Computed values

PET-OMat-S (machine-learned potential) predicts that Li2Ba2ZrSe3S2 (space group C2/m) has a B_0 of 38 GPa.